DFT results

PBEsol gives orthorhombic TiWAl2 [Cmmm] a N(E) within ~0.2 eV of E_F of 0.541 states/eV per atom, an avg. Fermi velocity v_F of 4.195 10⁵ m/s, an intraband plasma frequency ω_p (isotropic average) of 4.813 eV and a ρ_0λ averaged over transport directions of 12.79 10⁻¹⁶ Ω m². PBE gives rhombohedral SnSi4C5 [R3m] (+4.5% isotropic strain within the (0001) plane) a mean atomic volume of 13 Å³ per atom.